The band of the antisymmetric Hf-O stretch of OH bonded to Hf (mixed with the bend of OH bonded to Hf; one mode per cell) at the reacting site before the step O-Hf(C5H5)(OH)2* + H2O → O-Hf(OH)3* + CpH (earlier: HfCp(NMe2)3 binds at O-H and loses NMe2 as HNMe2, then H2O replaces the grafted group's NMe2 with OH, releasing HNMe2 (twice)) on (101) surface of α-cristobalite SiO$_{2}$ with 4.9 Q³ silanols/nm² (simulation cell of 1.6 nm²) was studied in r2SCAN+rVV10, where its mean length of the bonds involved in the stretch equals 1.972 Å, its Cartesian interatomic force constant along the bond equals 18.6 eV/Å² and its proportion of the band due to the named motion equals 52 %.
Within DFT (r2SCAN), a Zn atom (bonded to 4 O; 3.33 Å from the defect) at interstitial H (charge +1; as a hydroxyl; nearest metals Zn at 2.2 Å, Zn at 2.5 Å, In at 2.6 Å, In at 2.6 Å and In at 2.8 Å) in amorphous indium zinc oxide with an atomic In:Zn ratio of 1:2 (remark: not checked against measurements; a learned potential made the glass; without the cell's charged background, about 0.2 eV higher per unit of positive charge; with the core hole its sign may differ) is found to have an initial-state Zn 1s core-level shift (CLS) from the mean Zn binding energy in the defect-free film of 0.09 eV and an initial-state zinc 1s core-electron binding energy minus that of the same atom without the defect of 0.07 eV.
the gas-phase reaction Mg(acac)2(NCMe) → Mg(acac)2 + MeCN (NCMe: acetonitrile, acac: acetylacetonato) was studied in ωB97M-V//PBE0-D3(BJ) (remark: not checked against measurements), where its ΔG$_{rxn}$ at 298 K and 1 bar equals -8 kJ/mol.
Within DFT (r2SCAN), interstitial O at the Ga core of the Frank partial of vacancy type in GaAs in F-43m (Burgers vector 1/3⟨111⟩, line along ⟨110⟩, fault plane (111), lowest core structure found, one defect per 16.0 Å of line) is found to have a d$_{NN}$(O), bulk, q = 0 of 1.75 Å, a Löwdin atomic charge on O in the bulk (q = 0) of -0.73 e and a ΔV$_{rel}$ (bulk, q = 0) of 13.2 Å3.
A surface O atom (bonded to 2 H and Zn; donating an H bond to Cl, donating an H bond to O; 0.6 Å above the adsorbate-free surface's top heavy atom) beside reacted HCl (split into Cl (on Zn) and H (on O)) on hydroxylated w-ZnO(0001) with a bridging OH coverage of 5.6 nm⁻² (at a coverage of 0.92/nm²) was studied in HSE06 ΔSCF on r2SCAN+rVV10 geometries (remark: its lab check passed, but had no case like this; the slab has an unscreened polarization field; the slab's own field lowers the top's lines by roughly 0.2 eV against the substrate's; other products may be lower), where its BE(O 1s) relative to E$_{vac}$ of the surface prior to adsorption (single-line experimental calibration) equals 536.35 eV and its O 1s relative binding energy (substrate line set to zero) equals 3.24 eV.
atomic B on the Si-terminated MnP-type RhSi(011) surface (cell axes with b < a < c, 1.3 B/nm², most stable site) was studied in r2SCAN+rVV10 on rescaled rev-vdW-DF2 geometries (remark: the same calculation in rev-vdW-DF2 missed its lab check on pure metals), where its E$_{ad}$ of B with μ_B = E(BH$_{3}$) − (3/2) E(H$_{2}$) (gas-phase molecules, negative if exothermic) equals -0.02 eV.
Within harmonic transition-state theory on optB88-vdW//rev-vdW-DF2, the reaction CH3C(CH)O* → CH3CCH* + O* on Co/Si-terminated CoSi2(110) (remark: the same calculation in rev-vdW-DF2 missed its lab check on barriers) is found to have a log10 of the rate constant of the forward reaction in s⁻¹ at 200 °C of 7.7, a log10 of the rate constant of the forward reaction in s⁻¹ at 300 °C of 8.6, a log10 of the rate constant of the forward reaction in s⁻¹ at 400 °C of 9.2 and a log10 of the reverse rate constant in s⁻¹ at 300 °C, per site at unit coverages of -1.2.
Within DFT (r2SCAN), a S$_{\mathrm{N}}$-S$_{\mathrm{N}}$ pair in aluminum nitride (most favourable atomic arrangement for each defect charge) (remark: not checked against measurements) is found to have a minimum principal component of the elastic dipole tensor, charge state -1, Fermi level at the valence band maximum (positive for expansion) of 40.2 eV, an intermediate principal double-force moment of the defect (elastic dipole, positive = expansive), charge -1, Fermi level at the top of the valence band of 40.5 eV and a largest eigenvalue of the defect force-dipole tensor at charge -1, with the Fermi level at the valence band edge (positive when the defect expands the lattice) of 45.4 eV.
the reaction TiCpCl3* → TiCl3* + (Cp)* on Si-terminated C54-TiSi2(111) precovered with 17.6 Ti per nm² (1.36 nm² cell) was studied in rev-vdW-DF2 (remark: this method missed its lab check on clean surfaces' barriers; DFT didn't follow the whole path), where its transition-state energy relative to the gas-phase reactant equals -3.86 eV.
Within r2SCAN+rVV10, interstitial Co in As2Se3 in C2/m (remark: this charge state isn't settled) is found to have a Co–As nearest-neighbour bond length for charge +2 of 2.31 Å and a Co–As nearest-neighbour bond length for charge -1 of 2.33 Å.
initially bare tetragonal SrTiO3(001), TiO2-ended, after adsorbing 7.4 HBr per nm² (1.21 nm² cell) was studied in r2SCAN+rVV10 (remark: a rebuilt layer, which a real surface needn't reach), where its mean bonded H-O interatomic distance, added H attached to 1 O equals 0.975 Å.
A N$_{\mathrm{C}}$-V$_{\mathrm{Si}}$ pair in 3C-silicon carbide (3C structure, net charge -1, electron spin 1, approximate point group C3v) was studied in hybrid DFT (HSE06) (remark: such values missed their lab check; not corrected for spin contamination), where its spin-spin contribution to the zero-field splitting D equals 1963 MHz and its magnitude of the zero-field splitting parameter E (spin-spin contribution only) equals 0.00 MHz.
The etch step (*N)2(*NH)Si(CF3) + H2O(g) → (*N)2(*NH)Si(OH) + CHF3(g) (H2O replacing CF3) on β-Si3N4(0001) with 6.0 NH2 and 6.0 NH per nm² (1.50 nm² cell) was studied in r2SCAN+rVV10, where its ZPE correction to E$_{ads}$ (before reaction) equals 0.1 eV and its ZPE(separated products) − ZPE(separated reactants) equals 0.13 eV.
Within RPBE, a pristine Si-O bond near the interface of non-crystalline SiO$_{2}$ on β-Ga$_{2}$O$_{3}$($\bar{2}$01) (1.7 Å into the amorphous SiO2 from interface 1, total charge 0, reaction: Si-O + H2O → Si-OH + H-O) (remark: one path at one site in one model; the bonds that change differ from those named; not checked against measurements) is found to have an E$_{a}$,fwd of 0.12 eV, a reverse reaction barrier of 1.08 eV and an E$_{FS}$ − E$_{IS}$ of -0.96 eV.
Within ωB97M-V/SMD//B3LYP-D4, Si–Ge bond oxidation in Si(GeH$_{3}$)(OH)$_{2}$-GeH$_{3}$ (SiGe model cluster) by aqueous HO$_{2}$⁻ (multistep oxidation in 1 M etchant with 6 extra explicit solvent waters) (remark: this method missed its lab check; the change with temperature is unreliable; ωB97M-V's barriers for Ge and SiGe are far above those from measured etch rates) is found to have a free energy of activation ΔG$_{act}$ (80 °C, max. rise from reactants or any prior minimum) of 38.8 kJ/mol and a lg(k/s⁻¹) per bond from Eyring theory at 80 °C and c(etchant) = 1 mol/L of 7.1.
ferroelectric orthorhombic (Pca2_1) Hf$_{0.5}$Zr$_{0.5}$O$_{2}$(111) sandwiched between short-circuited Ir(111) electrodes (6 cation planes thick, ordered alloy, fcc Ir strained to fit the film, abrupt single-domain model, polarization counted from cubic fluorite, with 1/2 O added for each outermost cation at its top interface) was studied in RPBE on r2SCAN+rVV10 geometries (remark: not checked against measurements; such voltages were far off in lab checks, mostly with the wrong sign), where its built-in voltage V$_{bi}$ (top minus bottom electron barrier, D = 0) equals 0.48 V.
Within r2SCAN+rVV10, the reaction AlCl3 → AlCl2* + Cl* (dissociative adsorption) on clean Si(100) with a buckled-dimer p(2×2) reconstruction (simulation cell of area 1.18 nm²) (remark: this method missed its lab check on barriers; a lower path may exist; the saddle may be that of another motion) is found to have an energy barrier relative to the adsorbed reactants of 0.47 eV, an energy of the transition state with respect to the infinitely separated reactants of -1.74 eV and an activation barrier for the reverse reaction of 0.34 eV.
Within r2SCAN+rVV10//rev-vdW-DF2, the reaction Ir(hfac)(CO)2* → Ir(hfac)(CO)* + CO* on Ir(111) precovered with 1.2 hfac per nm² (1.61 nm² cell, hfac: hexafluoroacetylacetonate) (remark: the same calculation in rev-vdW-DF2 missed its lab check on clean surfaces' barriers) is found to have an activation energy from the adsorbed reactant of 0.17 eV, a transition-state energy relative to the gas-phase reactant of -3.35 eV and a transition-state destabilization relative to the clean surface, both energies referenced to the gas (positive = less stable) of -0.01 eV.
Within TASK on r2SCAN geometries, cubic SiC (3C, F-43m) doped with 7.6×10²⁰ cm⁻³ Cd (1.56% of the Si sites) (periodically repeated neutral dopants, lattice constants fixed at the undoped r2SCAN values, no SOC) (remark: not checked against measurements; one dopant per cell can't show mixed charge states) is found to have a no. of free carriers per dopant (host conduction or valence band) of 0.00.
Within hybrid DFT (HSE06), a Be$_{\mathrm{B}}$-Be$_{\mathrm{B}}$ pair in h-boron nitride in P6$_{3}$/mmc (at the measured lattice, charge +1, spin 3/2, about C1 symmetry, nucleus: B with 3 N at 1.43 to 1.45 Å, 1.43 Å from the atom with the most spin) is found to have a nuclear quadrupole coupling constant of ¹¹B of 3.86 MHz, an EFG asymmetry (V$_{xx}$ − V$_{yy}$)/V$_{zz}$ of 0.11, a ∫(ρ↑ − ρ↓) dV over the atom's Voronoi cell of 0.002 electrons, an atomic s spin population ρ$_{s}$ (PAW sphere) of -0.005 electrons and a p-orbital spin population in the atom's PAW sphere of -0.014 electrons.
Within r2SCAN+rVV10, the reaction O-SiMe3* + WF6 → O-WF5* + SiMe3F (inhibitor's displacement; following O-H* + SiMe3(NMe2) → O-SiMe3* + HNMe2; the grafted Si is bonded to one O of the surface) on hydroxylated alpha-Al$_{2}$O$_{3}$ (0001) surface with 15.3 bridging OH groups per square nanometre (surface supercell of 1.37 nm²) (remark: not checked against measurements) is found to have an adsorption energy before reaction (negative if bound) of -0.44 eV and a reaction energy for the lowest-energy site found, between separated reactants and separated products of -1.03 eV.
the reaction Al(iPr-amd)(C2H5)* → Al(iPr-amd)* + C2H5* on Al/Cu-terminated θ-CuAl2(101) (iPr-amd: N,N'-diisopropylacetamidinate) was studied in harmonic transition-state theory on rev-vdW-DF2 (remark: this method missed its lab check on barriers), where its log10 of the rate constant of the forward reaction in s⁻¹ at 200 °C equals 4.1, its log10 of the rate constant of the forward reaction in s⁻¹ at 300 °C equals 5.7, its log10 of the rate constant of the forward reaction in s⁻¹ at 400 °C equals 6.9 and its log10 of the reverse rate constant in s⁻¹ at 300 °C, per site at unit coverages equals 7.4.
Within rev-vdW-DF2, Hf(CH3O)(MeCp)2(CH3) adsorbed on Si-terminated HfSi(210) (axes b < c < a) (remark: this method missed its lab check on binding energies) is found to have a ΔG of adsorption at 200 °C and a pressure of 10 Pa, harmonic adsorbate model of -0.15 eV, a ΔG of adsorption at 300 °C and a pressure of 10 Pa, harmonic adsorbate model of 0.20 eV and a ΔG of adsorption at 400 °C and a pressure of 10 Pa, harmonic adsorbate model of 0.55 eV.
A Zn atom (neighbours O at 1.96 and 2.01 Å; H at 1.63 Å; nearest metal Zn at 2.64 Å; 1.63 Å from the defect) at an O vacancy with one H 2.1 Å away (charge 0; as H on metal; the missing O was bonded to 1 In, 1 Ga and 2 Zn; the metals nearest to the vacant site are Zn at 1.6 Å, Zn at 1.9 Å, In at 2.2 Å, Ga at 3.0 Å and Ga at 3.5 Å) in amorphous indium gallium zinc oxide with an atomic ratio of In:Ga:Zn = 1:1:2 was studied in LAK on r2SCAN geometries (remark: a learned potential made the glass; it may ionize in a larger cell; this form is never the stable one in HSE06), where its s contribution to the local spin moment in the PAW sphere equals 0.040 electrons, its p-orbital spin population in the atom's PAW sphere equals 0.066 electrons and its d contribution to the atomic spin moment inside the PAW sphere equals 0.005 electrons.
Within HISS, Ba on Hf's site next to interstitial H in monoclinic HfO2 in P21/c (net spin 1 μB at charge 0 and 0 μB at charge -1, in a metastable form at charge -1) (remark: one charge is never the lowest (negative U); the host also self-traps holes; from an extrapolated curve; such barriers missed their lab check, and real ones can be far lower) is found to have a classical thermal barrier for hole capture from the 1D configuration-coordinate model, starting charge state -1 of 0.06 eV.
INT3 of Si-N bond cleavage in the SiF$_{3}$-NHSi(CH$_{3}$)$_{3}$ cluster model of SiCN by HF in aqueous solution (3 further explicit waters, etchant at 1 mol/L, associative path; at this point: adduct) was studied in ωB97M-V/SMD//B3LYP-D4, where its WBI of the Si–N bond to the leaving group equals 0.46, its IAO charge on the central Si atom equals 1.97 e, its IAO charge q(N) of the leaving atom equals -0.92 e and its Wiberg bond order of the new Si–O bond equals 0.40.
Within ωB97M-V//ωB97X-D3(BJ), the gas-phase oxidative addition of SiH$_{2}$Cl$_{2}$ to RhH(PF$_{3}$)$_{3}$ to form RhH(SiH$_{2}$Cl)Cl(PF$_{3}$)$_{3}$ (remark: this method missed its lab check on transition metals' reaction enthalpies; the path may end in a higher isomer of the product) is found to have a reaction enthalpy ΔH$_{r}$ (298 K) of -19.0 kJ/mol, a Δ$_{r}$G(100 °C, 1 bar) of 51.3 kJ/mol, a Δ$_{r}$G(200 °C, 1 bar) of 70.8 kJ/mol, a Δ$_{r}$G(300 °C, 1 bar) of 90.2 kJ/mol and a Δ$_{r}$G(400 °C, 1 bar) of 109.6 kJ/mol.
Within HSE06 ΔSCF on r2SCAN geometries, a hydroxyl's O at interstitial H (charge +1) in amorphous indium gallium zinc oxide with an atomic ratio of In:Ga:Zn = 2:3:1 (remark: a learned potential made the glass; without the cell's charged background, about 0.2 eV higher per unit of positive charge; some sites aren't minima in HSE06; some sites include a lasting rearrangement of the glass) is found to have a relative O 1s binding energy (O mean in the defect-free film set to zero), mean across the 9 sites with 1 In + 1 Ga coordination of 1.36 eV, a relative O 1s binding energy (O mean in the defect-free film set to zero), mean across the 3 sites with 1 In + 2 Ga coordination of 1.57 eV and a mean O 1s binding energy of the 4 sites bound to 1 In, 1 Ga and 1 Zn minus that of all O atoms in the defect-free film of 1.30 eV.
Solute Nb atoms in titanium nitride in Fm$\bar{3}$m (element-rich limits at μ$_{i}$ = μ$_{i}$(pure element) or where a vacancy formation energy reaches zero, other compounds neglected) was studied in RPBE on r2SCAN geometries (remark: not checked against measurements; this route is in doubt), where its equilibrium interstitial diffusion activation energy Q in the Ti-rich limit, measured from its lowest-energy site equals 10.97 eV and its equilibrium interstitial diffusion activation energy Q in the N-rich limit, measured from its lowest-energy site equals 12.73 eV.
Within HSE06 ΔSCF, an O atom (bonded to 2 Zn at 1.94 to 2.06 Å, 1 Ga at 1.97 Å and 1 In at 2.14 Å; 2.8 Å from the defect's centre; 3.4 Å into the amorphous InGaZnO4 from the interface) at an O vacancy with added N (charge -1; 0.9 Å into the amorphous InGaZnO4 from the interface) in a stack of amorphous SiO2 on amorphous InGaZnO4 (remark: atoms' shifts narrowly missed their lab check; one small model of the interface) is found to have an O 1s XPS peak shift toward higher binding energy from the average position inside the amorphous InGaZnO$_{4}$ before the defect is introduced of -0.59 eV.
polar orthorhombic (Pca21) ZrO2 with Zn on 3.12% of the cation sites and Mo on 3.12% of the cation sites (stress-free, one quasi-random Zr30ZnMoO64 cell, uniform polarization reversal with the polar and spacer layers swapping roles) was studied in HSE06 on r2SCAN+rVV10 geometries (remark: the band's highest image may be no saddle; another path to the same state is lower), where its calculated band gap (at the transition state) equals 3.61 eV.
Within harmonic transition-state theory on r2SCAN+rVV10//rev-vdW-DF2, SiH$_{3}$N(CH$_{3}$)$_{2}$* → N(CH$_{3}$)$_{2}$* + SiH$_{3}$* on Br-precovered, Si-terminated NbSi$_{2}$(10$\bar{1}$2) (6.5 Br/nm²) (A = 1.53 nm²) (remark: the same calculation in rev-vdW-DF2 missed its lab check on clean surfaces' barriers; the surface itself rearranges; may be too fast, as any rise to the separated fragments isn't counted) is found to have a log10 of the rate constant of the forward reaction in s⁻¹ at 200 °C of -11.9, a log10 of the rate constant of the forward reaction in s⁻¹ at 300 °C of -8.2, a log10 of the rate constant of the forward reaction in s⁻¹ at 400 °C of -5.7 and a log10 of the reactive uptake coefficient at 300 °C, excluding site blocking by the layer of -21.0.